DFT results

PBEsol run on CaNi₄O₈ (R3̄m) finished: density of states within about 0.4 eV of the Fermi level = 0.614 states/eV per atom, spin polarisation near the Fermi level = 32.29 %, largest spin moment on one atom = 1.234 μB
SOGGA11 run on CoIrW₂ (P4/mmm), neutral antisite Co on the Ir sublattice, periodic cell with 32 atoms finished: density of states within about 0.4 eV of the Fermi level = 0.644 states/eV per atom
HSE06 run on CoSi₂TiZr (F222) finished: density of states within about 0.4 eV of the Fermi level = 0.390 states/eV per atom, spin polarisation near the Fermi level = 26.14 %, largest spin moment on one atom = 1.764 μB
LDA run on Sn7C (P-4m2) finished: density of states within about 0.4 eV of the Fermi level = 0.276 states/eV per atom
PBEsol run on AgCo (P3̄m1), substitutional Au on the Ag site, site fraction 1/18 finished: density of states within about 0.4 eV of the Fermi level = 0.701 states/eV per atom, spin polarisation near the Fermi level = -55.78 %, net spin moment of the cell = 31.11 μB, largest spin moment on one atom = 1.798 μB
r2SCAN+SOC run on AsSe₃Y₄ (Pm3̄m) finished: density of states within about 0.4 eV of the Fermi level = 0.439 states/eV per atom
PBEsol run on Al3B5P5As3 (P3m1) finished: density of states within about 0.4 eV of the Fermi level = 0.123 states/eV per atom
optB88-vdW run on AuCu₂Rh (P4/mmm) finished: density of states within about 0.4 eV of the Fermi level = 0.924 states/eV per atom
PBEsol run on Ni₆TaV (Pmm2) finished: density of states within about 0.4 eV of the Fermi level = 0.756 states/eV per atom
r²SCAN run on BaLa8Ir4 (P-1), neutral Ir vacancy (site 1 of 2), 26-atom cell finished: density of states within about 0.4 eV of the Fermi level = 1.037 states/eV per atom
HSE06 run on Sc₄SeTe₄ (C2/m) finished: density of states within about 0.4 eV of the Fermi level = 0.353 states/eV per atom
mBEEF run on Y2RuNi (Fm-3m), neutral Ru vacancy, 32-atom cell finished: density of states within about 0.4 eV of the Fermi level = 0.585 states/eV per atom
HSE06 run on CoMn₂Ni₈Pt (P2/m), substitutional Al on the Ni site (site 2 of 5), doped with 12.5% aluminum finished: density of states within about 0.4 eV of the Fermi level = 0.245 states/eV per atom, spin polarisation near the Fermi level = -21.99 %, net spin moment of the cell = 15.63 μB, largest spin moment on one atom = 4.015 μB
HISS run on HfCoSn (P-62c), neutral Sn-on-Co antisite (10-fold site), 36-atom cell finished: density of states within about 0.4 eV of the Fermi level = 0.214 states/eV per atom
PBEsol run on HfPt₃Si₄Y₂ (P4̄m2), neutral Pt monovacancy (8-fold site), periodic cell with 30 atoms finished: density of states within about 0.4 eV of the Fermi level = 0.387 states/eV per atom
v2-sregTM run on GeLa₂Si (P2₁/m) finished: density of states within about 0.4 eV of the Fermi level = 0.783 states/eV per atom
HSE06 run on MgRh4Zn3 (R-3m) finished: density of states within about 0.4 eV of the Fermi level = 0.420 states/eV per atom
HSE03 run on C15 TiCo2 (Fd-3m), Cd substituting for Ti, 1 in 8 finished: density of states within about 0.4 eV of the Fermi level = 0.927 states/eV per atom
LDA run on FeIr₆Mo (P4/mmm) (remark: not the ground state) finished: density of states within about 0.4 eV of the Fermi level = 0.934 states/eV per atom, spin polarisation near the Fermi level = -2.67 %, largest spin moment on one atom = 2.531 μB
HSE06 run on Nb4GaTe6Se2 (Imm2), neutral Nb-on-Te antisite (site 2 of 3), 26-atom cell finished: density of states within about 0.4 eV of the Fermi level = 0.280 states/eV per atom
PBEsol run on Fe13Ge3 (Pm-3m) finished: density of states within about 0.4 eV of the Fermi level = 0.971 states/eV per atom, spin polarisation near the Fermi level = -3.77 %, largest spin moment on one atom = 2.431 μB
HSE06 run on CoRu₃Si₅W (P4mm), substitutional Fe on the Ru site (next to 1 Co, 4 Ru, 8 Si and 1 W), site fraction 1/12 finished: density of states within about 0.4 eV of the Fermi level = 0.345 states/eV per atom
r2SCAN-L run on AgIn₅Y (P4/mmm) finished: density of states within about 0.4 eV of the Fermi level = 0.420 states/eV per atom
HSE06 run on dihafnium silicide (I4/mcm), substitutional Sc on the Hf site, site fraction 1/16 finished: density of states within about 0.4 eV of the Fermi level = 0.351 states/eV per atom
PBEsol run on Fe₂Si₃Zr₃ (Cmcm) finished: density of states within about 0.4 eV of the Fermi level = 0.831 states/eV per atom
HSE06 run on RhTa (Pmma), (001) surface plane, t_film = 9.6 Å finished: density of states within about 0.4 eV of the Fermi level = 0.708 states/eV per atom
LDA run on BiC₂Sc₄ (R3̄m), substitutional W on the Sc site (site 2 of 2), doped with 25% tungsten finished: density of states within about 0.4 eV of the Fermi level = 0.633 states/eV per atom
rMS-RPBEl run on Ag₉CuTi₁₇ (I4mm) finished: density of states within about 0.4 eV of the Fermi level = 0.759 states/eV per atom
r2SCAN+rVV10+SOC run on hcp Y (P63/mmc) finished: density of states within about 0.4 eV of the Fermi level = 1.605 states/eV per atom
HSE06 run on Ta2W2Ru (I4/mmm), Mn substituting for Ru, 1 in 5 (remark: doubtful: a missing or small moment may come from starting with too little spin, or none) finished: density of states within about 0.4 eV of the Fermi level = 0.364 states/eV per atom
TM run on In2GeSTe2 (Fmm2) finished: density of states within about 0.4 eV of the Fermi level = 0.386 states/eV per atom
HSE06 run on H-phase AlNTi₂ finished: density of states within about 0.4 eV of the Fermi level = 0.332 states/eV per atom